First-principles data

MACE-MPA-0 (machine-learned potential) run on N2 Nb1 Zr1 (P4/mmm, No. 123), (001) plane strained biaxially by +3.6% (remark: without LO-TO splitting) finished: highest phonon wavenumber at q = 0 (without LO–TO splitting) = 419 cm^-1
LDA run on Ge1 Pt2 Ru2 Si1 (R3m, No. 160) (remark: doubtful: it includes the strain energy of another functional's geometry) finished: ΔEf = -0.3 eV per atom